Computed values

Task: estimate the LDA result for a neutral Ge-on-Si antisite (site 2 of 5) in GeSi5N8 (Pm) (28-atom cell, from the pure elements).
Answer: formation energy 2.54 eV

Q: What does r²SCAN give for a neutral Zr-on-Mo antisite in ZrMo2 (I41/amd) (under -0.8% of biaxial strain in the (001) plane, 24-atom cell, Zr-rich) (remark: doubtful: it includes the strain energy of another functional's geometry)?
A: The formation energy is 0.83 eV.

Q: What does PET-OMat-S (machine-learned potential) give for a neutral N vacancy (V_N) (site 2 of 6) in InGaAl4N6 (P3m1) (36-atom cell, from the pure elements)?
A: The formation energy is 4.60 eV.

Q: What does GGA-PBE give for a neutral S vacancy (V_S) (site 1 of 4) in KSbP2S7 (C2) (33-atom cell, from the pure elements)?
A: The formation energy is 0.31 eV.

Task: estimate the MACE-MPA-0 (machine-learned potential) result for a neutral Sn vacancy (V_Sn) in copper cobalt tin sulphide (I-42m) (32-atom cell, from the pure elements).
Answer: formation energy 1.84 eV

Q: What does GGA-PBEsol give for a neutral O vacancy (Vac_O) (next to 1 Sb and 2 V) in SbVO4 (I-4m2) (24-atom cell, from the pure elements) (remark: doubtful)?
A: The formation energy is 3.36 eV.

Q: What does PET-OMat-S (machine-learned potential) give for neutral antisite Hf on the Zr sublattice (Hf_Zr) in ordered Hf0.5Zr0.5O2 (P-4m2) (24-atom cell, from the pure elements)?
A: The formation energy is -0.27 eV.

Task: estimate the PET-OMat-S (machine-learned potential) result for a neutral Cu interstitial in CaF2 (Fm-3m) (24-atom cell, Ca-rich).
Answer: formation energy 5.25 eV

Task: estimate the LDA result for neutral antisite Zr on the Si sublattice (Zr_Si) in ZrCuSiAs (P4/nmm) (32-atom cell, from the pure elements) (remark: doubtful: it includes the strain energy of another functional's geometry).
Answer: formation energy 2.65 eV

Task: estimate the r²SCAN+rVV10 result for a neutral lattice vacancy (V_Ge) in germanium (32-atom cell, from the pure elements) (remark: doubtful).
Answer: formation energy 3.09 eV
In the lab, Ge (Fd-3m) shows a vacancy formation energy of 2 eV (from quenched-in acceptor attributed to vacancy, quenching).

Task: estimate the GGA-PBE result for a neutral Al vacancy (next to 4 As) in Al4PAs3 (Amm2) (64-atom cell, from the pure elements) (remark: doubtful: it includes the strain energy of another functional's geometry).
Answer: formation energy 3.80 eV

Q: What does PBEsol+D3 give for a neutral Al-on-P antisite (site 7 of 7) in GaAl6P7 (Cm) (42-atom cell, from the pure elements) (remark: doubtful: it includes the strain energy of another functional's geometry)?
A: The formation energy is 4.36 eV.

Q: What does LDA give for a neutral Te interstitial (Te_i) in ordered WSe1.75Te0.25 (P3m1) (36-atom cell, from the pure elements) (remark: doubtful: it includes the strain energy of another functional's geometry)?
A: The formation energy is 2.53 eV.

Task: estimate the MACE-MPA-0 (machine-learned potential) result for a neutral Hf vacancy (V_Hf) in ZrSi2-type hafnium digermanide (30-atom cell, Ge-rich).
Answer: formation energy 1.05 eV

Q: What does PBE+D4 give for neutral antisite Al on the In sublattice (Al_In) (site 3 of 3) in In3Ga2AlP6 (P3m1) (36-atom cell, from the pure elements) (remark: doubtful: it includes the strain energy of another functional's geometry)?
A: The formation energy is -0.80 eV.

Q: What does GGA-PBEsol give for neutral H at an interstitial site (H_i) in Si3Ge2Sn (P3m1) (24-atom cell, from the pure elements)?
A: The formation energy is 1.18 eV.